Calculated properties

Within r²SCAN+rVV10, Ca₂Sb₂Zn (space group Pnma) is found to have a m_h* along a of 0.14 m0, a hole eff. mass (c direction) of 0.59 m0 and a hole effective mass along b of 0.72 m0.

YbB2O4Cl (space group P-1) was studied in r²SCAN shifted to the HSE06 gap, where its refractive index n (λ → ∞) equals 1.78, its electronic contribution to the dielectric constant equals 3.16, its refractive index at 589 nm equals 1.84, its optical anisotropy Δn in the long-wavelength limit equals 0.163, its birefringence Δn at 589 nm equals 0.235 and its Abbe's number equals 10.

double perovskite La₂O₆PtZn was studied in r²SCAN, where its bulk modulus B equals 165 GPa.

H₂I₃Pu (space group P1̄) was studied in r²SCAN+rVV10, where its volume per atom equals 35.0 Å³/atom.